Simulation summary

r2SCAN+rVV10 gives the etch step *ReCl2 + *Cl → ReCl3(g) (the Re is an adatom, and takes Cl from the terrace) on (0001) surface of rhenium carrying 3.8 Cl per nm² on the terrace (1.05 nm² slab cell) (remark: the saddle covers only part of the step; the saddle may be that of another motion) a Bader charge of the reacting Cl atom at the transition state of -0.52 e.